amorphous In-Ga-Zn-O (In:Ga:Zn = 1:1:4), Zn atom (bonded to 4 O; 3.69 Å from the defect) at an O vacancy holding two H (charge +2; as one H on metal and a hydroxyl; the missing O was bonded to 1 Ga and 2 Zn; nearest metals Ga at 1.8 Å, Zn at 1.9 Å, Zn at 2.9 Å, Ga at 3.3 Å and Zn at 3.4 Å) | HSE06 on r2SCAN geometries (remark: such values missed their lab check; a learned potential made the glass; the sign means little, as η is near 1) | quadrupole coupling C_Q of ⁶⁷Zn: 18.0 MHz
a-InGaZnO4 at a low density of 4.75 g/cm³, Zn atom (bonded to 4 O; 2.78 Å from the defect) at an O vacancy (charge 0; the missing O was bonded to 1 Ga and 2 Zn; nearest metals Ga at 1.5 Å, Zn at 1.7 Å, Zn at 2.8 Å, In at 3.1 Å and Ga at 3.6 Å) | r2SCAN (remark: such values missed their lab check; a learned potential made the glass) | quadrupole coupling C_Q of ⁶⁷Zn: 26.7 MHz | field-gradient asymmetry η: 0.73
amorphous In-Ga-Zn-O (In:Ga:Zn = 1:4:1), Zn atom (bonded to 5 O; 2.82 Å from the defect) at interstitial H (charge +1; as a hydroxyl; nearest metals Ga at 2.3 Å, Zn at 2.5 Å, Ga at 2.5 Å, Ga at 2.5 Å and Zn at 2.8 Å) | LAK on r2SCAN geometries (remark: such values missed their lab check; a learned potential made the glass) | quadrupole coupling C_Q of ⁶⁷Zn: -17.2 MHz
amorphous In-Ga-Zn oxide (In:Ga:Zn = 1:3:6), Zn atom (with a share of the trapped electrons; neighbours O at 1.97, 2.04 and 2.07 Å; nearest metal Zn at 2.50 Å; 3.55 Å from the defect) at interstitial H (charge -1; as a hydroxyl; nearest metals Ga at 2.3 Å, Zn at 2.4 Å, Zn at 2.5 Å, Zn at 2.6 Å and Zn at 2.6 Å) | HSE06 on r2SCAN geometries (remark: such values missed their lab check; a learned potential made the glass; metals trap two of the electrons, and in HSE06 such forms are almost never as stable as charge +1; includes a lasting rearrangement of the glass) | quadrupole coupling C_Q of ⁶⁷Zn: 14.7 MHz | field-gradient asymmetry η: 0.87
amorphous In-Ga-Zn oxide (In:Ga:Zn = 1:2:1), Zn atom (bonded to 4 O; 3.37 Å from the defect) at an O vacancy holding one H (charge +1; as H on metal; the missing O was bonded to 3 Ga; nearest metals Ga at 1.7 Å, Ga at 2.7 Å, Zn at 3.2 Å, Ga at 3.3 Å and Zn at 3.5 Å) | LAK on r2SCAN geometries (remark: such values missed their lab check; a learned potential made the glass) | quadrupole coupling C_Q of ⁶⁷Zn: -26.7 MHz
amorphous gallium zinc oxide with an atomic Ga:Zn ratio of 1:5, Zn atom (bonded to 3 O and 1 H; to 3 O without the defect; 1.75 Å from the defect) at an O vacancy holding one H (charge -1; as H on metal; the missing O was bonded to 4 Zn; nearest metals Zn at 1.4 Å, Zn at 1.6 Å, Zn at 1.8 Å, Zn at 2.2 Å and Zn at 3.6 Å) | LAK on r2SCAN geometries (remark: such values missed their lab check; a learned potential made the glass; metals trap two of the electrons, and in HSE06 such forms are almost never as stable as charge +1) | quadrupole coupling C_Q of ⁶⁷Zn: 26.5 MHz
amorphous indium zinc oxide with an atomic In:Zn ratio of 1:3, Zn atom (bonded to 4 O and 1 H; to 4 O without the defect; 1.73 Å from the defect) at interstitial H (charge -1; as H on metal; nearest metals Zn at 1.7 Å, Zn at 1.7 Å, Zn at 2.6 Å, In at 3.0 Å and Zn at 3.1 Å) | r2SCAN (remark: such values missed their lab check; a learned potential made the glass; usually not the lowest form at this charge; includes a lasting rearrangement of the glass) | quadrupole coupling C_Q of ⁶⁷Zn: 18.2 MHz | field-gradient asymmetry η: 0.50
amorphous In-Ga-Zn oxide (In:Ga:Zn = 1:1:2), Zn atom (bonded to 5 O at 1.95 to 2.44 Å), defect-free, quenched sample 1 | HSE06 on r2SCAN geometries (remark: such values missed their lab check; a learned potential made the glass) | quadrupole coupling C_Q of ⁶⁷Zn: -21.0 MHz
amorphous In-Ga-Zn-O (In:Ga:Zn = 2:1:3), Zn atom (bonded to 4 O at 1.94 to 2.01 Å), pristine structure from quench run 2 | r2SCAN (remark: such values missed their lab check; a learned potential made the glass; the sign means little, as η is near 1) | quadrupole coupling C_Q of ⁶⁷Zn: 11.4 MHz | field-gradient asymmetry η: 1
amorphous Ga-Zn oxide (Ga:Zn = 1:2), Zn atom (neighbours O at 1.87, 1.93, 2.04 and 2.14 Å; nearest metal Ga at 2.83 Å; 2.54 Å from the defect) at an O vacancy (charge +2; the missing O was bonded to 1 Ga and 2 Zn; nearest metals Zn at 2.1 Å, Ga at 2.5 Å, Zn at 2.5 Å, Ga at 2.6 Å and Ga at 3.7 Å) | LAK on r2SCAN geometries (remark: such values missed their lab check; a learned potential made the glass) | quadrupole coupling C_Q of ⁶⁷Zn: 28.5 MHz | field-gradient asymmetry η: 0.81
amorphous In-Zn oxide (In:Zn = 1:2), Zn atom (bonded to 4 O at 1.90 to 2.08 Å), defect-free, quenched sample 2 | r2SCAN (remark: such values missed their lab check; a learned potential made the glass) | quadrupole coupling C_Q of ⁶⁷Zn: 23.5 MHz | field-gradient asymmetry η: 0.64
amorphous In-Ga-Zn oxide (In:Ga:Zn = 3:2:1), Zn atom (bonded to 4 O and 1 H; to 5 O without the defect; 2.03 Å from the defect) at an O vacancy holding two H (charge 0; as two H on metals; the missing O was bonded to 2 In and 1 Zn; nearest metals In at 2.0 Å, Zn at 2.3 Å, In at 2.4 Å, Ga at 2.8 Å and Ga at 3.4 Å) | LAK on r2SCAN geometries (remark: such values missed their lab check; a learned potential made the glass) | quadrupole coupling C_Q of ⁶⁷Zn: 24.0 MHz
amorphous In-Zn oxide (In:Zn = 1:5), Zn atom (bonded to 4 O at 1.92 to 2.10 Å), defect-free, quenched sample 1 | LAK on r2SCAN geometries (remark: such values missed their lab check; a learned potential made the glass) | quadrupole coupling C_Q of ⁶⁷Zn: 19.2 MHz
amorphous In-Ga-Zn oxide (In:Ga:Zn = 4:2:3), Zn atom (bonded to 4 O; 2.54 Å from the defect) at an O vacancy holding two H (charge +2; as one H on metal and a hydroxyl; the missing O was bonded to 2 In and 2 Ga; nearest metals Ga at 1.8 Å, Ga at 2.2 Å, In at 2.4 Å, In at 2.5 Å and Zn at 3.5 Å) | HSE06 on r2SCAN geometries (remark: such values missed their lab check; a learned potential made the glass) | quadrupole coupling C_Q of ⁶⁷Zn: -20.2 MHz
amorphous In-Ga-Zn-O (In:Ga:Zn = 2:1:1), Zn atom (neighbours O at 1.98, 2.00, 2.11, 2.14 and 2.24 Å; nearest metal Ga at 2.85 Å; 2.56 Å from the defect) at interstitial H (charge +1; as a hydroxyl; nearest metals Ga at 2.4 Å, In at 2.5 Å, Zn at 2.6 Å, In at 2.6 Å and Zn at 3.0 Å) | LAK on r2SCAN geometries (remark: such values missed their lab check; a learned potential made the glass) | quadrupole coupling C_Q of ⁶⁷Zn: -9.2 MHz | field-gradient asymmetry η: 0.64
amorphous gallium zinc oxide with an atomic Ga:Zn ratio of 2:1, Zn atom (bonded to 4 O; 3.34 Å from the defect) at an O vacancy holding one H (charge +1; as H on metal; the missing O was bonded to 3 Ga; nearest metals Ga at 1.9 Å, Ga at 2.4 Å, Ga at 2.6 Å, Ga at 3.0 Å and Zn at 3.3 Å) | HSE06 on r2SCAN geometries (remark: such values missed their lab check; a learned potential made the glass; includes a lasting rearrangement of the glass) | quadrupole coupling C_Q of ⁶⁷Zn: -24.3 MHz